First-principles data

Ce1 K1 Te3 Zn1 in Cmcm, orthorhombic by r2SCAN+rVV10 => mean Bader basin volume (K) 22.7 Å³, mean Bader basin volume (Ce) 22.3 Å³, mean Bader basin volume (Zn) 16.9 Å³, mean Bader basin volume (Te) 47.8 Å³
Ag1 Au2 Ga1 in P2_1/c, monoclinic by r2SCAN => mean Bader basin volume (Au) 20.0 Å³, mean Bader basin volume (Ag) 15.9 Å³, mean Bader basin volume (Ga) 13.4 Å³
Ba2 Bi2 Sr1 in Ibam, orthorhombic by r2SCAN+rVV10 => mean Bader basin volume (Ba) 34.7 Å³, mean Bader basin volume (Sr) 24.0 Å³, mean Bader basin volume (Bi) 68.2 Å³
Na2 O6 Si2 Zn1 in Fdd2, orthorhombic by r2SCAN => mean Bader basin volume (Na) 8.6 Å³, mean Bader basin volume (Zn) 10.6 Å³, mean Bader basin volume (Si) 2.9 Å³, mean Bader basin volume (O) 17.5 Å³
Sr2BiGeS5 in Cmc21 by r2SCAN+rVV10 => mean Bader basin volume (Sr) 18.9 Å³, mean Bader basin volume (Bi) 22.6 Å³, mean Bader basin volume (Ge) 15.0 Å³, mean Bader basin volume (S) 29.2 Å³
RbAgPaTe3 in P21/m by r2SCAN+rVV10 => mean Bader basin volume (Rb) 29.1 Å³, mean Bader basin volume (Ag) 22.1 Å³, mean Bader basin volume (Pa) 23.2 Å³, mean Bader basin volume (Te) 45.6 Å³
As2 Ca1 Zr1 in R-3m, rhombohedral by r2SCAN => mean Bader basin volume (Ca) 13.7 Å³, mean Bader basin volume (Zr) 14.5 Å³, mean Bader basin volume (As) 32.1 Å³
Hf3 Ni2 Si4 in C2/m, monoclinic by r2SCAN => mean Bader basin volume (Hf) 13.6 Å³, mean Bader basin volume (Ni) 14.0 Å³, mean Bader basin volume (Si) 16.3 Å³
1T-SiTe2 in P-3m1, trigonal by r2SCAN+rVV10 => mean Bader basin volume (Si) 13.9 Å³, mean Bader basin volume (Te) 34.9 Å³
In1 K1 O6 Te2 in Pnma, orthorhombic by r2SCAN => mean Bader basin volume (K) 19.0 Å³, mean Bader basin volume (In) 11.6 Å³, mean Bader basin volume (Te) 19.9 Å³, mean Bader basin volume (O) 15.4 Å³
Al8 Fe1 Rh2 in Immm, orthorhombic by r2SCAN => mean Bader basin volume (Fe) 19.9 Å³, mean Bader basin volume (Rh) 33.1 Å³, mean Bader basin volume (Al) 9.3 Å³
B4 Mn2 Mo3 Ti1 in Amm2, orthorhombic by r2SCAN => mean Bader basin volume (Ti) 8.6 Å³, mean Bader basin volume (Mo) 13.0 Å³, mean Bader basin volume (Mn) 10.6 Å³, mean Bader basin volume (B) 9.4 Å³